| crystal | symmetry | case | method | remark | ¹³⁹La A-tensor principal component (smallest in magnitude) [MHz] | middle eigenvalue of the ¹³⁹La hyperfine interaction tensor (ordered by absolute value) [MHz] | largest-magnitude principal value of the ¹³⁹La hyperfine tensor [MHz] |
|---|---|---|---|---|---|---|---|
| hexagonal La₂O₃ | P-3m1, #164 | Y replacing La next to a vacant O site (Y(La)–Va(O)), charge -1, spin 1/2, on the O site with 6 La at a mean 2.73 Å, about C1 symmetry, nucleus: La with 7 O at 2.31 to 2.76 Å, 3.96 Å from the atom with the most spin | HSE06 | this charge is never the stable one; the defect's images may have set the spin's place; the isotropic part lacks core polarization | 15.1 | 15.6 | 16.2 |